DFT results

amorphous In-Ga mixed oxide with a molar In-to-Ga ratio of 1:2, O atom (bonded to 1 In and 2 Ga; 2.81 Å from the defect) at an O vacancy holding one H (charge -1; as H on metal; the missing O was bonded to 3 Ga; nearest metals Ga at 1.9 Å, Ga at 2.1 Å, Ga at 2.4 Å, Ga at 2.7 Å and Ga at 3.4 Å) by r²SCAN (remark: such values missed their lab check; a learned potential made the glass; it may ionize in a larger cell; metals trap two of the electrons, and in HSE06 such forms are almost never as stable as charge +1) → ¹⁷O C_Q 5.24 MHz, EFG asymmetry parameter η 0.39
a-In–Ga–Zn–O with cation ratio In:Ga:Zn = 5:1:6, O atom (bonded to 1 In and 3 Zn; 3.10 Å from the defect) at an O vacancy (charge +2; the missing O was bonded to 2 In and 2 Zn; nearest metals In at 2.2 Å, Zn at 2.5 Å, Zn at 2.5 Å, Zn at 2.9 Å and Zn at 3.2 Å) by HSE06 on r2SCAN geometries (remark: such values missed their lab check; a learned potential made the glass; includes a lasting rearrangement of the glass) → ¹⁷O C_Q -2.19 MHz
a-In–Ga–Zn–O with cation ratio In:Ga:Zn = 2:3:1, O atom (bonded to 1 In and 2 Ga; 3.72 Å from the defect) at interstitial H (charge +1; as a hydroxyl; nearest metals Ga at 2.4 Å, Ga at 2.5 Å, Ga at 3.2 Å, Ga at 3.2 Å and In at 3.5 Å) by LAK on r2SCAN geometries (remark: such values missed their lab check; a learned potential made the glass; includes a lasting rearrangement of the glass) → ¹⁷O C_Q 5.66 MHz
a-In–Ga–Zn–O with cation ratio In:Ga:Zn = 1:2:1, O atom (bonded to 1 In, 1 Ga and 2 Zn; 2.84 Å from the defect) at interstitial H (charge -1; as H on metal; nearest metals Zn at 1.7 Å, Ga at 1.9 Å, Zn at 2.4 Å, Ga at 2.5 Å and In at 3.4 Å) by LAK on r2SCAN geometries (remark: such values missed their lab check; a learned potential made the glass; usually not the lowest form at this charge) → ¹⁷O C_Q 3.36 MHz
amorphous Ga-Zn mixed oxide with a molar Ga-to-Zn ratio of 1:1, O atom (bonded to 2 Ga and 1 Zn; 2.88 Å from the defect) at an O vacancy holding one H (charge +1; as H on metal; the missing O was bonded to 2 Ga and 1 Zn; nearest metals Zn at 1.9 Å, Ga at 2.0 Å, Ga at 3.1 Å, Zn at 3.3 Å and Zn at 3.5 Å) by HSE06 on r2SCAN geometries (remark: such values missed their lab check; a learned potential made the glass; the sign means little, as η is near 1) → ¹⁷O C_Q -3.39 MHz
amorphous In-Ga oxide (In:Ga = 1:1), O atom (bonded to 1 In and 2 Ga; 3.38 Å from the defect) at interstitial H (charge +1; as a hydroxyl; nearest metals In at 2.5 Å, In at 2.6 Å, In at 2.7 Å, Ga at 2.8 Å and Ga at 2.8 Å) by LAK on r2SCAN geometries (remark: such values missed their lab check; a learned potential made the glass; includes a lasting rearrangement of the glass) → ¹⁷O C_Q 6.53 MHz
a-In–Ga–Zn–O with cation ratio In:Ga:Zn = 2:1:1, O atom (bonded to 2 In and 2 Zn; 3.15 Å from the defect) at an O vacancy (charge 0; the missing O was bonded to 1 In and 2 Ga; nearest metals Ga at 1.1 Å, Ga at 1.7 Å, In at 2.6 Å, In at 3.0 Å and Zn at 3.3 Å) by LAK on r2SCAN geometries (remark: such values missed their lab check; a learned potential made the glass) → ¹⁷O C_Q 3.56 MHz
a-In–Ga–Zn–O with cation ratio In:Ga:Zn = 1:3:6, O atom (bonded to 2 Ga and 2 Zn; to 2 Ga and 1 Zn without the defect; 3.19 Å from the defect) at interstitial H (charge +1; as a hydroxyl; nearest metals Ga at 2.4 Å, Ga at 2.5 Å, Zn at 2.6 Å, Zn at 2.7 Å and Ga at 2.9 Å) by HSE06 on r2SCAN geometries (remark: such values missed their lab check; a learned potential made the glass) → ¹⁷O C_Q -3.36 MHz
amorphous In-Ga mixed oxide with a molar In-to-Ga ratio of 2:1, O atom (bonded to 2 In and 2 Ga at 1.88 to 2.41 Å), defect-free quenched configuration #5 by LAK on r2SCAN geometries (remark: such values missed their lab check; a learned potential made the glass) → ¹⁷O C_Q 2.19 MHz
amorphous Ga-Zn mixed oxide with a molar Ga-to-Zn ratio of 1:2, O atom (bonded to 4 Zn at 1.87 to 2.11 Å), defect-free quenched configuration #4 by LAK on r2SCAN geometries (remark: such values missed their lab check; a learned potential made the glass) → ¹⁷O C_Q 2.51 MHz
a-In–Ga–Zn–O with cation ratio In:Ga:Zn = 1:1:4, O atom (bonded to 2 In and 2 Zn; 3.87 Å from the defect) at interstitial H (charge -1; as H on metal; nearest metals In at 1.8 Å, In at 2.1 Å, Zn at 2.2 Å, Zn at 2.4 Å and Zn at 3.2 Å) by HSE06 on r2SCAN geometries (remark: such values missed their lab check; a learned potential made the glass; usually not the lowest form at this charge) → ¹⁷O C_Q 3.05 MHz
amorphous Ga-Zn mixed oxide with a molar Ga-to-Zn ratio of 2:1, O atom (bonded to 3 Ga; 3.20 Å from the defect) at interstitial H (charge -1; as H on metal; nearest metals Ga at 1.6 Å, Ga at 2.7 Å, Zn at 2.8 Å, Zn at 3.0 Å and Ga at 3.0 Å) by r²SCAN (remark: such values missed their lab check; a learned potential made the glass; usually not the lowest form at this charge; includes a lasting rearrangement of the glass) → ¹⁷O C_Q 6.03 MHz, EFG asymmetry parameter η 0.61
glassy Ga2O3, O atom (bonded to 3 Ga; 3.30 Å from the defect) (the higher in coupling of 2 such) at interstitial H (charge -1; as H on metal; nearest metals Ga at 1.6 Å, Ga at 2.8 Å, Ga at 2.9 Å, Ga at 3.0 Å and Ga at 3.2 Å) by HSE06 on r2SCAN geometries (remark: such values missed their lab check; a learned potential made the glass; usually not the lowest form at this charge) → ¹⁷O C_Q 6.26 MHz
amorphous In-Zn mixed oxide with a molar In-to-Zn ratio of 1:2, O atom (bonded to 4 Zn; 3.46 Å from the defect) at an O vacancy with one H 2.4 Å away (charge -1; as H on metal; the missing O was bonded to 2 In and 2 Zn; the metals nearest to the vacant site are In at 1.8 Å, Zn at 2.2 Å, In at 2.4 Å, Zn at 2.4 Å and Zn at 3.5 Å) by HSE06 on r2SCAN geometries (remark: such values missed their lab check; a learned potential made the glass; it may ionize in a larger cell; metals trap two of the electrons, and in HSE06 such forms are almost never as stable as charge +1) → ¹⁷O C_Q 2.01 MHz
a-In–Ga–Zn–O with cation ratio In:Ga:Zn = 2:1:3, O atom (bonded to 1 In and 2 Zn; 3.77 Å from the defect) at an O vacancy (charge +2; the missing O was bonded to 1 Ga and 2 Zn; nearest metals Zn at 2.0 Å, Ga at 2.4 Å, Zn at 2.7 Å, Zn at 2.8 Å and Ga at 3.3 Å) by HSE06 on r2SCAN geometries (remark: such values missed their lab check; a learned potential made the glass; includes a lasting rearrangement of the glass) → ¹⁷O C_Q 4.37 MHz
amorphous In2O3, O atom (bonded to 4 In; 3.93 Å from the defect) at interstitial H (charge +1; as a hydroxyl; nearest metals In at 2.5 Å, In at 2.6 Å, In at 2.7 Å, In at 2.8 Å and In at 2.9 Å) by LAK on r2SCAN geometries (remark: such values missed their lab check; a learned potential made the glass) → ¹⁷O C_Q -2.72 MHz
amorphous In-Zn mixed oxide with a molar In-to-Zn ratio of 2:1, O atom (bonded to 1 In and 2 Zn; 3.00 Å from the defect) at interstitial H (charge -1; as H on metal; nearest metals Zn at 1.8 Å, In at 1.9 Å, Zn at 2.3 Å, Zn at 2.9 Å and In at 3.5 Å) by HSE06 on r2SCAN geometries (remark: such values missed their lab check; a learned potential made the glass; usually not the lowest form at this charge) → ¹⁷O C_Q -2.80 MHz
amorphous In-Ga mixed oxide with a molar In-to-Ga ratio of 1:5, O atom (bonded to 1 In and 2 Ga at 1.83 to 2.15 Å), defect-free quenched configuration #6 by LAK on r2SCAN geometries (remark: such values missed their lab check; a learned potential made the glass) → ¹⁷O C_Q 4.77 MHz
amorphous In-Ga oxide (In:Ga = 3:1), O atom (bonded to 2 In and 1 Ga; 3.06 Å from the defect) at interstitial H (charge +1; as a hydroxyl; nearest metals Ga at 2.2 Å, In at 2.6 Å, In at 3.0 Å, Ga at 3.1 Å and In at 3.2 Å) by r²SCAN (remark: such values missed their lab check; a learned potential made the glass) → ¹⁷O C_Q 5.39 MHz, EFG asymmetry parameter η 0.35
a-In–Ga–Zn–O with cation ratio In:Ga:Zn = 1:3:2, O atom (bonded to 2 Ga and 2 Zn; to 2 Ga and 1 Zn without the defect; 3.88 Å from the defect) at interstitial H (charge +1; as a hydroxyl; nearest metals Ga at 2.3 Å, Zn at 2.4 Å, Zn at 2.5 Å, Zn at 2.7 Å and Ga at 2.9 Å) by LAK on r2SCAN geometries (remark: such values missed their lab check; a learned potential made the glass; includes a lasting rearrangement of the glass) → ¹⁷O C_Q 2.13 MHz
amorphous Ga-Zn mixed oxide with a molar Ga-to-Zn ratio of 1:5, O atom (bonded to 4 Zn at 1.96 to 2.06 Å) (the lower in coupling of 2 such), defect-free quenched configuration #5 by LAK on r2SCAN geometries (remark: such values missed their lab check; a learned potential made the glass) → ¹⁷O C_Q 1.98 MHz
a-In–Ga–Zn–O with cation ratio In:Ga:Zn = 2:1:2, O atom (bonded to 1 In and 2 Zn; 3.79 Å from the defect) at an O vacancy with one H 3.5 Å away (charge -1; as H on metal; the missing O was bonded to 1 In, 1 Ga and 1 Zn; the metals nearest to the vacant site are Zn at 1.7 Å, In at 1.9 Å, In at 2.4 Å, Zn at 3.3 Å and In at 3.4 Å) by LAK on r2SCAN geometries (remark: such values missed their lab check; a learned potential made the glass; it may ionize in a larger cell; metals trap two of the electrons, and in HSE06 such forms are almost never as stable as charge +1) → ¹⁷O C_Q 5.69 MHz
a-In–Ga–Zn–O with cation ratio In:Ga:Zn = 4:1:1, O atom (bonded to 2 In and 1 Ga; to 2 In, 1 Ga and 1 Zn without the defect; 2.61 Å from the defect) at an O vacancy with one H 3.6 Å away (charge -1; as H on metal; the missing O was bonded to 2 In, 1 Ga and 1 Zn; the metals nearest to the vacant site are Zn at 1.8 Å, In at 1.8 Å, Zn at 2.5 Å, In at 2.7 Å and In at 3.5 Å) by LAK on r2SCAN geometries (remark: such values missed their lab check; a learned potential made the glass; it may ionize in a larger cell; metals trap two of the electrons, and in HSE06 such forms are almost never as stable as charge +1) → ¹⁷O C_Q 4.46 MHz
a-In–Ga–Zn–O with cation ratio In:Ga:Zn = 1:4:1, O atom (bonded to 3 Ga; 2.34 Å from the defect) at interstitial H (charge -1; as a hydroxyl; nearest metals Ga at 2.4 Å, Zn at 2.4 Å, Ga at 2.5 Å, Ga at 2.5 Å and In at 2.8 Å) by HSE06 on r2SCAN geometries (remark: such values missed their lab check; a learned potential made the glass; metals trap two of the electrons, and in HSE06 such forms are almost never as stable as charge +1) → ¹⁷O C_Q 6.44 MHz